First-principles data

LAK on r2SCAN geometries run on Mo_Zn-doped Zn2SnO4 (P4122) at 6.25% site fraction, 1.5×10²¹ Mo/cm³, dopants: neutral and periodic, site neighbors: 6 O, lattice: undoped r2SCAN, SOC: off (remark: not checked against measurements; one dopant per cell can't show mixed charge states) finished: free-electron count per dopant = 1